polar orthorhombic (Pca21) Hf0.5Zr0.5O2 with Ca on 3.12% of the cation sites and compensating vacancies on 1.56% of the O sites, stress-free, one quasi-random Zr16Hf15CaO63 cell
functional: HSE06
remark: not checked against measurements
calculated VBM–CBM gap (counting any defect levels): 5.2 eV

layered hexagonal (held flat) GaN with B on 8.33% of the cation sites, clamped to the wurtzite phase's (0001) plane at -3% biaxial strain, one quasi-random Ga44B4N48 cell
functional: HSE06 on r²SCAN+rVV10 geometries
remark: this method missed its lab check
calculated VBM–CBM gap (counting any defect levels): 3.0 eV

wurtzite MgO with 12 Be for Mg in 16 formula units, lowest arrangement found, stress-free, space group Pmn21
functional: HSE06 on r²SCAN+rVV10 geometries
remark: not checked against measurements; the wurtzite cell's phonons weren't tested
calculated VBM–CBM gap: 7.8 eV

anatase TiO2 with 4 Te for Ti in 8 formula units, one quasi-random cell, stress-free, space group P1
functional: PBEsol
remark: not checked against measurements; the anatase cell is partly reconstructed; functionals give different forms of the anatase cell
calculated VBM–CBM gap: 2.3 eV

wurtzite AlN with Sc on 41.7% of the cation sites, (0001) film at -3% biaxial strain, one quasi-random Al28Sc20N48 cell
functional: LDA
remark: the same calculation in HSE06 missed its lab check
calculated VBM–CBM gap (counting any defect levels): 3.3 eV

wurtzite AlN alloyed with In at 16.7% of the cation sites, (0001) thin film under -2% biaxial strain, one quasirandom Al40In8N48 supercell
functional: HSE06 on r²SCAN+rVV10 geometries
remark: this method missed its lab check
calculated VBM–CBM gap (counting any defect levels): 4.3 eV

polar orthorhombic (Pca21) ZrO2 with Si on 6.25% of the cation sites, (001) film at -3% biaxial strain, one quasi-random Zr30Si2O64 cell
functional: r2SCAN
remark: not checked against measurements
calculated VBM–CBM gap (counting any defect levels): 4.2 eV

rutile TiO2 with 2 Sc for Ti and 1 O vacancy in 12 formula units, lowest arrangement found, stress-free, space group Pm
functional: DD-PBE0 on r²SCAN+rVV10 geometries
remark: not checked against measurements; the rutile cell can't hold a distortion that may lower it
calculated VBM–CBM gap: 3.3 eV